Simulation summary

| compound | space group | case | method | remark | result |
|---|---|---|---|---|---|
| Hf2Zr2Zn2In5 | Pm, No. 6 | - | PBEsol | - | polycrystalline transverse sound velocity 2.509 km s⁻¹; elastic Debye temperature θD 305.4 K |
| ZrNbCo4 | F-43m, No. 216 | - | BLYP | doubtful | maximum atom-resolved spin moment 0.003 μ_B |
| Hf4IrZn3 | Pmmm | - | r2SCAN | - | lattice parameter a 3.384 angstrom; b-axis lattice constant 4.578 angstrom; unit-cell parameter c 9.080 angstrom |
| Hf4S2Se5Te | Pm, No. 6 | neutral vacancy on the Te sublattice (V_Te), 48-site supercell, all Δμ = 0 relative to the elemental phases | MACE-MPA-0+D3(BJ) (machine-learned potential) | - | energy of formation 2.08 eV |
| Sc2SiSe(001) slab | Cmcm, No. 63 | film thickness 7.4 Å | LDA | - | computed band gap 0.00 eV |
| SnPb2Se4 | Cm, No. 8 | - | optB88-vdW | - | computed band gap 0.00 eV |
| LaTaN2O | Pbcm, No. 57 | - | HSE06 | - | mean atomic volume 13.1 Å^3/atom |
| La3P2S | P-3m1, No. 164 | - | MACE-MPA-0 (machine-learned potential) | - | lowest zone-centre optic mode frequency (negative when imaginary) 75.04 cm-1 |